DFT results

Compound	System	Method	Breaking Ir–C bond length [angstrom]	MBO(Ir–C) for the breaking bond	Breaking H–I bond length [angstrom]	MBO(H–I) for the breaking bond	Distance between the Ir and I atoms of the bond being made [angstrom]	Ir–I Mayer bond order (forming bond)
transition state of the gas-phase protolysis Ir(MeCp)(chd) + HI → Ir(chd)I + MeCpH	singlet path; MeCpH: 1-methylcyclopentadiene, chd: 1,3-cyclohexadiene	ωB97X-D3(BJ)	2.21	1.82	2.52	0.19	3.91	0.12